With PBEsol, we obtain for a neutral Co-site vacancy (next to 8 Fe, 3 Ni and 1 Pd) in Ni2PdCo3Fe6 (No. 65) (24-atom host supercell) an average DOS within approximately ±0.4 eV of the Fermi level of 1.037 states/eV per atom, a spin polarization near the Fermi level of -40.96 %, a cell spin magnetic moment of 42.28 μ_B and a largest atomic spin magnetic moment of 2.681 μ_B.
With r²SCAN+rVV10, we obtain for a Mg atom occupying a Ga lattice site in TaGaCd2P4 (No. 25) (site fraction 1/4) (remark: doubtful: it includes the strain energy of another functional's geometry) a substitution energy of 0.29 eV.
Calculations on the (10-10) surface plane of hexagonal close-packed elemental ruthenium (film thickness 14.1 Å) with PBEsol yield an average DOS within approximately ±0.2 eV of the Fermi level of 1.272 states/eV per atom.
With PBE+D3(BJ), we obtain for a sheet of Sn2GeSe6 (P-31m) (3 layers) a conduction band minimum below the vacuum level of 5.42 eV.
Calculations on the (10-10) surface plane of Ga6AsP2Sb3 (No. 157) (film thickness 18.7 Å) with PBE yield a VBM depth below vacuum of 4.42 eV.
With PBE, we obtain for a Pb atom occupying an Ag lattice site (site 2 of 3) in Cu5Ag3O4 (No. 10) (site fraction 1/6) a theoretical maximum gap around the Fermi energy of 0.532 eV and a theoretical HOMO-LUMO gap of 0.000 eV.
Calculations on the (010) surface of W6C5 (C2/m) (9.1 Å film) with PBEsol yield a surface energy per unit area of 3.06 J/m2.
With PET-OMat-S (machine-learned potential), we obtain for Al2CaGe2 (No. 164) an E_form of -0.39 eV per atom.